DFT results

When tetragonal Fe47Ge16Li [I4/mmm, tetragonal] is calculated with r2SCAN, the maximum local magnetic moment is 2.76 μ_B, the saturation magnetisation μ_0M_s is 1.81 T, the absolute spin polarisation at the Fermi level is 2 % and the lowest energy among non-FM spin configurations, referenced to FM is 65 meV per magnetic atom. We ran r²SCAN+rVV10 on the (111) surface of Ta3Sb [Pm-3n] and found that its surface formation energy is 2.5 J/m2. We ran r2SCAN on a (116) slab of orthorhombic P3Rh3Sr2 [Immm, orthorhombic] and found that its surface formation energy is 0.9 J/m2. We ran HSE06 on LiCa4B3N6 [Im-3m] and found that its calculated smallest direct band-gap energy E_g,dir is 4.20 eV. We ran r2SCAN on tetragonal CaGeSr [P4/nmm, tetragonal] and found that its E_form is -0.7 eV atom⁻¹. We ran r2SCAN on tetragonal Bi2BrO4Sm [P4/mmm, tetragonal] (remark: 4f moments left out) and found that its magnetic moment is 0.0 μ_B/atom. We ran HSEsol on tetragonal Ag16Al7Ga8Se32Y [I-4, tetragonal] and found that its calculated E_g (with SOC) is 1.76 eV, its density ρ is 5.41 g cm⁻³ and its formation energy ΔE_cp relative to the most competing phases is 20 meV atom⁻¹. We ran r2SCAN on orthorhombic Al7HfO48Ta16 [Fmmm, orthorhombic] and found that its bulk modulus B_0 is 255 GPa. We ran the study of adsorption in HSE06 (starting from r²SCAN+rVV10's structures) on a (001) slab of orthorhombic S3SnTi [Pnma, orthorhombic] (slab: large) and found that its H adsorption energy (HSE06) is 0.20 eV. When monoclinic Al4P6S18 [C2, monoclinic] is calculated with HSE06+D3, the density ρ is 2.65 g cm⁻³ and the formation energy ΔE_cp relative to the most competing phases is -34 meV atom⁻¹. We ran a fit to the RPA's screening (on r²SCAN's bands) on orthorhombic Ca2P2Zn [Cmc21, orthorhombic] and found that its inverse screening length μ is 1.24 Å⁻¹. We ran r²SCAN+rVV10 on orthorhombic Pb27Sn8Te36Ti [Pmm2, orthorhombic] and found that its magnetic moment is 0.0 μ_B/atom.